[PBEsol] Ca₃LaIr in P4/mmm: E_f = -0.3 eV per atom
[r2SCAN] Yb2Au3Al5 in Cmc21: E_f = -0.7 eV per atom
[r2SCAN] AcTaO₄ in Pnma: E_f = -3.5 eV per atom
[r2SCAN] CsIr₂As₂ in I4/mmm: E_f = -0.6 eV per atom
[r2SCAN] BaPbMg₃F₁₀ in C2/m: E_f = -3.6 eV per atom
[r2SCAN] CaTe2 in Pnnm: E_f = -1.2 eV per atom
[r2SCAN+rVV10] ZrTc₂Zn in Fm3̄m: E_f = 0.1 eV per atom
[HSE06] lithium niobite in P6₃/mmc: E_f = -2.5 eV per atom
[r2SCAN] Sn₈O₁₅F in Pmm2, no spin: E_f = -1.9 eV per atom
[r2SCAN+rVV10] Rb₂Tl₂HgMn₅Te₈ in Pccm: E_f = -0.6 eV per atom
[r2SCAN] Li₃BO in P3̄m1: E_f = -1.3 eV per atom
[r2SCAN+rVV10] Ag9MgAl7Se16 in P-43n: E_f = -0.6 eV per atom
[rev-vdW-DF2] bromine mononitrate in P2₁/m: E_f = -0.1 eV per atom
[r2SCAN] KBaGeNbO₆ in F4̄3m: E_f = -2.6 eV per atom
[HSE06] Mg₅Ge₂N₆ in Pmma: E_f = -0.6 eV per atom
[r2SCAN] Ba₃AlO₄ in I4/mcm: E_f = -2.9 eV per atom
[HSE06] silicon ditelluride in I4̄2d: E_f = -0.1 eV per atom
[r2SCAN] Rb₂Si₄O₉ in P1̄: E_f = -2.9 eV per atom; vs lab value: Rb2Si4O9 (phase not stated): formation enthalpy = -980.8 kcal/mol (single crystal, 298 K)
[r2SCAN+U] SrLaGd₂Cu₂TaO₁₀ in P1̄: E_f = -3.0 eV per atom
[HSE06] MgSiTeO6 in P312: E_f = -2.0 eV per atom
[HSE06] Cu₂SiTe₃ in P4₂/mnm: E_f = -0.2 eV per atom
[r2SCAN] GdLuO3 in R3c: E_f = -3.8 eV per atom
[r2SCAN+rVV10] PdSbAs in P2₁3: E_f = -0.3 eV per atom
[r2SCAN] Ti₂TaO₃ in P6̄: E_f = -2.4 eV per atom